## full-Heusler ZrCo2Ga in Fm-3m, -1% biaxial strain in the (001) plane
DFT-PBEsol results
volume per atom: 13.2 Å³ per atom

## Zr2Mo3Ni in R-3m
DFT-r2SCAN results
formation energy from the elements: -0.13 eV/atom